Formula; Case; Method; Remark; P_⊥ (E = 0, mid-film structure, vs. layered hexagonal) [μC/cm²]; Electric flux density at the center of the film [μC/cm²]; out-of-plane strain at the film center relative to bulk with the same in-plane lattice parameters [%]
a shorted capacitor of wurtzite Al0.67Sc0.33N (0001) between W(110) electrodes; 8 cation planes thick, ordered alloy with zigzag chains of the rarer cation, bcc W strained to fit the film, abrupt single-domain model, with 1 N added for each outermost cation at its top interface, polarized away from the top interface; r2SCAN+rVV10; "not checked against measurements; an electrode reconstructed"; 98.7; 95.6; -0.8